r²SCAN on HSE06 geometries run on cubic diamond (C), nearest-neighbor Be_{C}–N_{C} pair, charge 0, spin 1/2, about Cs symmetry, nucleus: C with 4 C at 1.49 to 1.55 Å, 1.49 Å from the atom with the most spin (remark: in a test radical the isotropic part was over 25% off the all-electron value) finished: carbon-13 contact hyperfine coupling = -10.5 MHz, dipolar ¹³C hyperfine coupling constant T (A∥ = a_iso + 2T) = 1.87 MHz
DD-PBE0 on HSE06 geometries run on 4H-SiC (P63mc), nearest-neighbor S_{C}–N_{i} pair, 4H polytype, charge 0, spin 1/2, on the hexagonal site of C, about C1 symmetry, nucleus: C with 4 Si at 1.86 to 1.90 Å, 1.86 Å from the atom with the most spin (remark: this charge is never the stable one; rough, as it's sensitive to the k-mesh) finished: carbon-13 contact hyperfine coupling = 25.7 MHz, dipolar ¹³C hyperfine coupling constant T (A∥ = a_iso + 2T) = 1.94 MHz